Simulation summary

When the gas-phase reaction BCl2(NMe2) → BCl2 + NMe2 is calculated with a collision-limit estimate on CCSD(T)//PBE0-D3(BJ) (remark: not checked against measurements), the log10 k∞ (s⁻¹), upper bound, 200 °C is -37.8, the log10 k∞ (s⁻¹), upper bound, 300 °C is -27.8 and the log10 k∞ (s⁻¹), upper bound, 400 °C is -20.7. We ran rev-vdW-DF2 on adsorbed SiH3Br on W(110) (remark: some starts fell apart, so it may be short-lived) and found that its ΔZPVE on adsorption is -0.05 eV, its q_Bader(ads) is -0.70 e, its ΔWF on adsorption, 1.14 nm² per adsorbate is 0.03 eV and its largest harmonic frequency of the adsorbed species is 1610 cm-1. When H loss from SiHN(C(CH3)(NCH3))(CH3)* to give SiN(C(CH3)(NCH3))(CH3)* + H* on the Ru(10-15) facet is calculated with optB88-vdW//rev-vdW-DF2 (remark: the same calculation in rev-vdW-DF2 missed its lab check), the Ea from the adsorbed reactant is 0.03 eV. We ran r2SCAN on the 60 In atoms in amorphous mixed oxide of indium, gallium and zinc in the atomic proportions 10:1:1 (defect-free, melt-quenched sample 3) (remark: such values missed their lab check, which had only other elements; a learned potential made the glass) and found that its site-averaged absolute value of C_Q for ¹¹⁵In (all In sites) is 197 MHz, its mean absolute ¹¹⁵In quadrupolar coupling constant C_Q over the 4 sites coordinated by 4 O atoms is 219 MHz, its mean absolute ¹¹⁵In quadrupolar coupling constant C_Q over the 22 sites coordinated by 5 O atoms is 217 MHz, its mean absolute ¹¹⁵In quadrupolar coupling constant C_Q over the 31 sites coordinated by 6 O atoms is 182 MHz and its mean absolute ¹¹⁵In quadrupolar coupling constant C_Q over the 3 sites coordinated by 7 O atoms is 187 MHz. We ran PBEsol + transition-state theory with r2SCAN vibrations on tetragonal Ta2Si (I4/mcm) (0.2 atomic percent excess tantalum) (remark: the same calculation in r2SCAN missed its lab check on diffusion in compounds; a lower path may exist) and found that its activation energy for net-transport (non-tracer) diffusion of Si along the c axis at 300 °C is 1.93 eV, its log10 of the mass-transport (non-tracer) diffusion coefficient of Si along the c axis in cm²/s at 100 °C is -28.8, its log10 of the mass-transport (non-tracer) diffusion coefficient of Si along the c axis in cm²/s at 300 °C is -19.7 and its log10 of the mass-transport (non-tracer) diffusion coefficient of Si along the c axis in cm²/s at 400 °C is -17.2. When the defect pair formed by two off-centre F-on-Al substitutionals in cubic Al (Fm-3m) (108-site supercell, 2.27 Å apart, on lattice sites 3.99 Å apart, sharing 2 host neighbours, each F beside 3 Al) is calculated with PBEsol on rescaled r2SCAN geometries (remark: the same calculation in r2SCAN missed its lab check on indium's pairs in Cu and Ag; takes r2SCAN's k-mesh correction, which is too large for this functional; may include binding to the vacancy beside F; the interaction reaches far, so further shells and periodic images may matter), the binding energy of the complex (positive if association is favoured) is 0.399 eV. When benzene adsorbed on 4H-SiC(0001), with one OH on each top Si atom (not dissociated, surface concentration 1.02E14 cm-2) is calculated with HSE06-D3//r2SCAN+rVV10 (remark: not checked against measurements; an idealized termination), the adsorption energy, defined as E(adsorbate/surface) − E(surface) − E(free adsorbate) is -0.46 eV. When polar Pca2₁ HfO2 containing Tb on 12.5% of cation sites together with compensating O-site vacancies on 3.12% of O sites (σ = 0, Hf28Tb4O62 SQS (one configuration), monodomain, direction 1 = longest axis, direction 3 = +P defined from the fluorite structure) is calculated with PBEsol (remark: not checked against measurements), the elastic modulus C11 is 324 GPa, the elastic modulus C22 is 367 GPa, the elastic modulus C33 is 370 GPa, the elastic modulus C23 is 130 GPa, the elastic modulus C13 is 113 GPa and the elastic modulus C12 is 143 GPa. When the first transition state for hydrolysis of the Si-O bond of the SiO2 cluster model Si(OH)3-OSiF3 in aqueous solution (3 further explicit waters, in pure water, associative path; at this point: Si-O forms) is calculated with ωB97M-V/SMD//B3LYP-D4, the Wiberg bond order between the central Si and the leaving O is 0.59, the net atomic charge of the silicon centre from intrinsic atomic orbitals is 1.92 e, the IAO charge on the leaving O is -1.02 e and the Wiberg bond order of the Si–O bond being formed is 0.21. When a 5-atom Ru cluster on α-cristobalite SiO2(101) at 4.9 F nm⁻² (most favorable stacked or standing-up configuration) is calculated with r2SCAN+rVV10 (remark: the program warned about an electronic state), the shortest Ru-Ru bond length in the cluster is 2.24 Å, the min. distance to a surface oxygen atom is 2.13 Å, the Q_Bader of the cluster is 0.39 e, the Σm_Hirshfeld over the cluster atoms (spin only) is 0.1 μB and the E_adh (vs. isolated cluster at its as-adsorbed geometry, positive if bound) is 2.12 eV. We ran rev-vdW-DF2//r2SCAN+rVV10 on the reaction Pd(TMEDA)* + 2 Cl* → Pd vacancy + PdCl2(TMEDA)(g) (TMEDA = tetramethylethylenediamine) at a top Pd atom (originally bonded to 4 Cl) on α-phase PdCl2(110) (1.55 nm² supercell) (remark: not checked against measurements) and found that its etch product desorption energy is 2.86 eV. When BuOH adsorbed on amorphous Si3N4 with 4.3 NH2 and 4.3 NH per nm² (not dissociated, surface concentration 0.86E14 cm-2) is calculated with r2SCAN+rVV10 (remark: one small patch, and a learned potential made the glass; the surface is metastable, as it has a lower form), the deformation energy of the substrate is 0.07 eV, the adsorbate deformation energy is 0.06 eV, the E_int between the deformed adsorbate and surface is -1.14 eV and the E_ads,nl (nonlocal dispersion part of the adsorption energy) is -0.37 eV. When an O atom (in Cl3HOTa; bonded to H and Ta) of the adsorbed product of the step O-TaCl4* + H2O → O-TaCl3(OH)* + HCl (earlier: TaCl5 binds at O-H and loses Cl as HCl) on amorphous InGaZnO4 bearing 6.9 OH groups per square nanometer (adsorbed at a surface density of 0.86 × 10¹⁴ per cm²) is calculated with r2SCAN+rVV10 (remark: one small patch, and a learned potential made the glass; the surface is metastable, as it has a lower form; the product may have lower forms), the O-H bond distance is 0.96 Å, the O-Ta bond distance is 1.89 Å and the height h above the top non-H atom of the adsorbate-free slab is 2.4 Å. When a rutile cell of 24 TiO2 formula units with 2 Ti replaced with Y and 1 O atom removed (lowest-energy configuration found, relaxed to zero stress, space group P1, ideal rutile axes with a ≤ b, single domain at 0 K and constant strain) is calculated with PBEsol (remark: the same calculation in r2SCAN+rVV10 missed its lab check; the rutile cell can't hold a distortion that may lower it; seems to include a switch that may be irreversible; the cell is polar, so this may be a frozen ferroelectric's response; undoped rutile TiO2 comes out much too soft), the large-signal εr (E ∥ c, ±1 MV/cm) is 232, the induced polarization at 1 MV/cm in the stiffer direction along the c axis is 15.46 μC/cm², the stored energy density at 1 MV/cm along c (stiffer field polarity) is 6.73 J/cm³, the field-induced polarization at 1 MV/cm along c (softer field polarity) is 25.40 μC/cm² and the c-axis energy storage density (ESD) at 1 MV/cm for the softer polarity is 8.13 J/cm³. When interstitial Li in WO3 (P21/c) (with the pure elements as reservoirs) is calculated with HSE06 (remark: a lower state may be missing; not checked against measurements), the formation energy ΔEf with the Fermi level at the center of the bandgap is -3.61 eV, the preferred defect charge q with the electron chemical potential at mid-gap is 1 e, the E_form at the VBM (q = +1) is -5.17 eV and the E_form at the VBM (q = 0) is -2.16 eV. We ran r2SCAN on a Ga atom (bonded to 4 O; 3.57 Å from the defect) at an O vacancy (charge 0; the missing O was bonded to 1 Ga and 2 Zn; nearest metals Ga at 1.5 Å, Zn at 1.6 Å, Zn at 2.0 Å, Ga at 3.1 Å and Zn at 3.6 Å) in a-GaZnO (Ga:Zn = 1:2) (remark: not checked against measurements; a learned potential made the glass; with the core hole its sign may differ) and found that its initial-state contribution to the Ga 1s binding energy shift from the average over Ga atoms in the defect-free film is -0.19 eV and its Ga 1s binding energy shift without final-state effects, relative to the same atom in the absence of the defect is -0.09 eV. We ran ωB97M-V//ωB97X-D3(BJ) on the gas-phase ion-pair formation e⁻ + Si(OH)(OEt)3 → Si(OH)(OEt)2⁺ + OEt⁻ + e⁻ (remark: not checked against measurements) and found that its thermodynamic threshold (T = 0 K) is 9.73 eV. We ran harmonic transition-state theory on rev-vdW-DF2 on the reaction chain-C6* → 2 CCC* on Si-terminated tetragonal MoSi2(112) (chain-C6: a chain of bare carbon atoms) (remark: this method missed its lab check on barriers) and found that its log₁₀ of the forward rate constant kf (s⁻¹) at 200 °C is -13.7, its log₁₀ of the forward rate constant kf (s⁻¹) at 300 °C is -8.9 and its log₁₀ of the forward rate constant kf (s⁻¹) at 400 °C is -5.5. When a N–C defect pair (NO–CO) in monoclinic HfZrO4 (Pc) (polar orthorhombic phase, Hf and Zr in alternate (001) planes, charge +1, on the O site with 2 Hf at 2.12 to 2.24 Å and 2 Zr at 2.15 to 2.26 Å and the O site with 2 Hf at 2.13 to 2.25 Å and 2 Zr at 2.13 to 2.26 Å, atom: C with 1 N at 1.32 Å, 2 Zr at 2.20 to 2.23 Å and 2 Hf at 2.52 to 2.88 Å, part of the defect) is calculated with PBEsol ΔSCF on r2SCAN geometries (remark: such values missed their lab check), the C 1s BE shift referenced to the carbon-on-oxygen defect with charge -2 is 4.40 eV. When the Al(CH3)Cl* fragmentation step giving AlCl* + CH3* on an Co(0001) slab is calculated with RPBE//rev-vdW-DF2 (remark: no saddle, as the path falls straight to the products), the peak energy of the proposed reaction pathway with respect to the adsorbed reactant is 0.42 eV. We ran PBE0-D3(BJ)//ωB97X-D3(BJ) on the electron-induced heterolytic cleavage PHBr2 → PBr2⁺ + H⁻ in the gas phase (remark: not checked against measurements) and found that its thermodynamic threshold (T = 0 K) is 10.81 eV. When anatase TiO2:B,Ta (1 B and 1 Ta at Ti sites, 8-formula-unit cell) (lowest-energy config. found, stress σ = 0, s.g. P1, ideal anatase axes a ≤ b) is calculated with PBEsol (remark: not checked against measurements; the cell is polar, so this may be a frozen ferroelectric's response; includes local shifts around the defects), the P_ionic from formal oxidation states is 21.1 μC/cm². When gaseous GaMe2(GeH3) (name: (germyl)dimethylgallium) is calculated with r2SCAN-D4//ωB97X-D3(BJ) (remark: not checked against measurements), the IP_vert is 8.80 eV, the ionization energy (adiabatic) is 7.99 eV, the adiabatic electron affinity EA_ad is 0.57 eV and the vertical electron detachment energy of the anion is 1.33 eV. We ran harmonic transition-state theory on optB88-vdW//rev-vdW-DF2 on N(CH3)2* dissociation to CH3NCH2* + H* at the (111) surface of rhodium (remark: the same calculation in rev-vdW-DF2 missed its lab check on barriers) and found that its log₁₀ of the forward rate constant kf (s⁻¹) at 200 °C is 8.2, its log₁₀ of the forward rate constant kf (s⁻¹) at 300 °C is 9.1, its log₁₀ of the forward rate constant kf (s⁻¹) at 400 °C is 9.7 and its log10(k_rev/s⁻¹) at 300 °C, per site at unit coverages is 6.4.